r2SCAN+rVV10 predicts that rocksalt MgO with 2 Mg replaced by Be in a supercell of 16 formula units (lowest arrangement found, stress-free, space group Cc, pseudocubic axes a ≤ b ≤ c) (remark: not checked against measurements; includes local shifts around the defects) has a mean polar displacement of Mg along a of 0.033 Å, a mean polar displacement of Mg along b of 0.000 Å, a mean polar displacement of Mg along c of 0.040 Å and an ionic polarization from formal charges of 19.9 μC/cm².